DFT results

Calculations on the Be2TeSe (110) surface [I-42d] with r2SCAN+rVV10 yield a surface energy σ of 0.62 J m-2.
Calculations on the (111) surface of half-Heusler TaCoSn [F-43m] (no spin) with r2SCAN (remark: may be polar) yield a surface energy σ of 2.31 J m-2.
Calculations on the Ti7MnFe16Si8 (01-12) surface [R3m] with r2SCAN yield a surface energy σ of 2.47 J m-2.
With r2SCAN+rVV10, we obtain for the AgMg2AlSe4 (110) surface [I-42m] a surface energy σ of 0.61 J m-2.
Calculations on the Ba3MgTe2S3 (21-30) surface [P6_3/m] with r2SCAN yield a surface energy σ of 0.35 J m-2.
With PBEsol, we obtain for the BaAg9 (201) surface [C2/m] a surface energy σ of 0.62 J m-2.
With r2SCAN, we obtain for the TlIn2S4 (112) surface [I-4] a surface energy σ of 0.14 J m-2.
With r2SCAN+rVV10, we obtain for the (210) surface of KBaHfWO6 [F-43m] a surface energy σ of 1.73 J m-2.
With r2SCAN, we obtain for the (110) surface of ZnI3 [C2] a surface energy σ of 0.13 J m-2.
Calculations on the CdZnSb4 (014) surface [P2_12_12_1] with r2SCAN yield a surface energy σ of 0.42 J m-2.
Calculations on the (111) surface of AlSb [Pm-3n] with r2SCAN+rVV10 yield a surface energy σ of 0.39 J m-2.
Calculations on the (100) surface of LiGaSi2As4 [I-42m] with r2SCAN yield a surface energy σ of 0.65 J m-2.
With r2SCAN, we obtain for the Ni3CdZn2Al12 (112) surface [I4_1/amd] (no spin) a surface energy σ of 1.26 J m-2.
Calculations on the zirconium(III) iodide (010) surface [Pmmn] with r2SCAN+rVV10 yield a surface energy σ of 0.12 J m-2.
Calculations on the pyrochlore Gd2Mn2O7 (211) surface with r2SCAN yield a surface energy σ of 1.70 J m-2.
With r2SCAN, we obtain for the (100) surface of Zn2Si5O12 [P21] a surface energy σ of 0.92 J m-2.
Calculations on the (110) surface of LiMgCuSn [F-43m] with r2SCAN (remark: perhaps lowered by a distortion) yield a surface energy σ of 0.51 J m-2.
Calculations on the Zr3Se4 (201) surface [Cmmm] with r2SCAN yield a surface energy σ of 0.49 J m-2.
With r2SCAN, we obtain for the SrAc2O4 (001) surface [I-42d] a surface energy σ of 0.97 J m-2.
With r2SCAN, we obtain for the ScWB4 (211) surface [Pbam] a surface energy σ of 2.38 J m-2.
With r2SCAN, we obtain for the InAlS3 (11-20) surface [P6_1] a surface energy σ of 0.50 J m-2.
Calculations on the Al2Ge7Se (112) surface [I-4m2] with r2SCAN+rVV10 yield a surface energy σ of 1.07 J m-2.
Calculations on the NiAl9 (102) surface [P4/mmm] (no spin) with r2SCAN yield a surface energy σ of 1.24 J m-2.
With r2SCAN, we obtain for the PrNdW2N6 (111) surface [Pc] a surface energy σ of 1.55 J m-2.
Calculations on the TeSe2 (100) surface [C2] with r2SCAN+rVV10 yield a surface energy σ of 0.20 J m-2.
With r2SCAN, we obtain for the (111) surface of NiPtS2 [Pmna] (no spin) a surface energy σ of 0.82 J m-2.
With r2SCAN, we obtain for the Na2CaTi3W3FeCo5As9 (11-24) surface [P31m] (no spin) (remark: may be polar) a surface energy σ of 1.60 J m-2.
Calculations on the Li2InAl (110) surface [F-43m] with r2SCAN yield a surface energy σ of 0.69 J m-2.
With r2SCAN+rVV10, we obtain for the Pb4HfS6 (11-20) surface [R-3c] a surface energy σ of 0.38 J m-2.
With r2SCAN, we obtain for the RuGaAl (110) surface [Fdd2] a surface energy σ of 2.00 J m-2.
With r2SCAN, we obtain for the Sc3MgAl7Ge (001) surface [Pmmm] a surface energy σ of 0.90 J m-2.
Calculations on the (110) surface of Hf3Ge [P42/n] with r2SCAN yield a surface energy σ of 1.88 J m-2.